Calculated properties

Q: What does hybrid DFT (HSE06) give for SbGaCl6 [R-3]?
A: The bulk modulus is 25 GPa.

Q: What does PET-OMat-S (machine-learned potential) give for Ti2AgAl3 [P63/mmc]?
A: The bulk modulus is 113 GPa.

Task: estimate the PET-OMAD-S (machine-learned potential) result for In2AlGaS4 [P1].
Answer: bulk modulus 24 GPa

Q: What does DFT (r2SCAN) give for LiIrGe2O6 [R3]?
A: The bulk modulus is 184 GPa.

Q: What does DFT (r2SCAN) give for Cd2Al2SiGeO8F2 [C2]?
A: The bulk modulus is 141 GPa.

Task: estimate the DFT (LDA) result for Sc5Ag4Al [P4/mmm].
Answer: bulk modulus 98 GPa

Q: What does DFT (PBEsol) give for In5Ga3P8 [C2/m]?
A: The bulk modulus is 89 GPa.

Q: What does MACE-MPA-0 (machine-learned potential) give for ZrNb3C2P2 [P3m1]?
A: The bulk modulus is 226 GPa.

Task: estimate the DFT (PBEsol) result for CaAsO3 [R-3].
Answer: bulk modulus 155 GPa

Task: estimate the PET-OMat-S (machine-learned potential) result for Ag5Ga2 [P-1].
Answer: bulk modulus 77 GPa

Task: estimate the PET-OMat-S (machine-learned potential) result for Mg2HgZnTe4 [R3m].
Answer: bulk modulus 35 GPa

Q: What does PET-MAD-S 1.6 (machine-learned potential) give for YZnAl [Imm2]?
A: The bulk modulus is 68 GPa.

Q: What does PET-OMat-S (machine-learned potential) give for KCrOsO6 [P312]?
A: The bulk modulus is 50 GPa.

Task: estimate the DFT (r2SCAN) result for HgMg5Se4Te2 [P3m1].
Answer: bulk modulus 45 GPa

Q: What does SevenNet-0+D3(BJ) (machine-learned potential) give for CdInAsTe [R3m]?
A: The bulk modulus is 42 GPa.

Task: estimate the DFT (PBEsol) result for Ba3CaSe4 [P4/mmm].
Answer: bulk modulus 42 GPa

Task: estimate the DFT (PBEsol) result for Ag3SeH [Pm-3m].
Answer: bulk modulus 100 GPa

Task: estimate the SevenNet-0 (machine-learned potential) result for Ti4Al3 [P6/mmm].
Answer: bulk modulus 111 GPa

Q: What does CHGNet 0.3.0 (machine-learned potential) give for Ba2IrPdO6 [Fm-3m]?
A: The bulk modulus is 104 GPa.

Task: estimate the hybrid DFT (HSE06) result for K2ZrCl4Br2 [I4/m].
Answer: bulk modulus 8 GPa

Q: What does PET-OMat-S (machine-learned potential) give for Sr2AuSb [Fm-3m]?
A: The bulk modulus is 37 GPa.

Task: estimate the MACE-MPA-0 (machine-learned potential) result for Hf2WCr2Mo [C2/m].
Answer: bulk modulus 203 GPa

Task: estimate the PET-OMat-S (machine-learned potential) result for Ni2Pt [P-3m1].
Answer: bulk modulus 215 GPa

Q: What does MACE-MPA-0 (machine-learned potential) give for AuAlSiSe4 [I-4]?
A: The bulk modulus is 38 GPa.

Task: estimate the DFT (r2SCAN) result for Cr7Ga [I4/mmm] (remark: doubtful).
Answer: bulk modulus 115 GPa

Task: estimate the hybrid DFT (HSE06) result for La3Al4Ge2 [C2/m].
Answer: bulk modulus 74 GPa

Q: What does SevenNet-0 (machine-learned potential) give for Co3Pt4Cu5 [P3m1] (in the Co3Ag4Cu5 lattice)?
A: The bulk modulus is 138 GPa.

Q: What does DFT (r2SCAN) give for Cu2HgSiS2Se2 [Fmm2]?
A: The bulk modulus is 71 GPa.

Q: What does DFT (r2SCAN) give for Cs2YScO4 [P-3m1]?
A: The bulk modulus is 93 GPa.

Task: estimate the DFT (r2SCAN) result for Be2Cd3SSe4 [I-4m2].
Answer: bulk modulus 64 GPa

Q: What does DFT (r2SCAN) give for PdPtLiZn [I4/mmm]?
A: The bulk modulus is 132 GPa.

Q: What does hybrid DFT (HSE06) give for Co3Al3Si [R-3m]?
A: The bulk modulus is 171 GPa.